Computed values

Cs2Sb4O11 (#12) by r2SCAN with spin–orbit coupling -> valence-band spin splitting 0.00 meV, linear spin-splitting coefficient for holes 0.00 eV Å, conduction-band spin splitting 0.00 meV, conduction-band spin-splitting coefficient α 0.00 eV Å
ZnSr2SbAs (#11) by r2SCAN with spin–orbit coupling -> valence-band spin splitting 0.00 meV, linear spin-splitting coefficient for holes 0.00 eV Å, conduction-band spin splitting 0.00 meV, conduction-band spin-splitting coefficient α 0.00 eV Å
perovskite SrTaO2N (I4/mcm) by r2SCAN with spin–orbit coupling -> valence-band spin splitting 0.00 meV, linear spin-splitting coefficient for holes 0.00 eV Å, conduction-band spin-orbit splitting Δ_SO 0.35 eV, conduction-band spin splitting 0.00 meV, conduction-band spin-splitting coefficient α 0.00 eV Å
CsRbNiH6 (P3m1) by r2SCAN with spin–orbit coupling -> valence-band spin splitting 7 meV, conduction-band spin splitting 0.00 meV